ordered ZnS0.25Se0.25Te0.5 (space group Pm, monoclinic)
functional: PBE
mass density: 5.086 g/cm^3
average nearest-neighbor distance: 2.473 Å
unit-cell parameter a: 7.216 Å
b-axis length: 4.172 Å
c-axis lattice parameter: 7.221 Å
β (conventional cell): 109.5 °